Simulation summary

tetragonal BeZnSi$_{2}$Sb$_{4}$ (space group I-4)
functional: SCAN0
calculated min. direct gap: 2.096 eV

triclinic ordered Al$_{0.25}$In$_{0.75}$P$_{0.5}$As$_{0.25}$Sb$_{0.25}$ (space group P1), uniaxially strained by +1% along [010]
functional: HSE06
longest center-to-vertex distance in the As coordination polyhedron: 2.678 Å
average lateral strain: -0.335 %

Ag2HgSnS2Se2 (space group Fmm2), +2.4% biaxial strain in the (001) plane, other dimensions held
functional: r²SCAN
lowest optical-branch frequency at the BZ center (negative for an imaginary mode): 22.86 1/cm

monoclinic CaO$_{2}$ (space group C2/c)
functional: PBEsol
remark: without LO-TO splitting
top zone-centre optical mode: 888 1/cm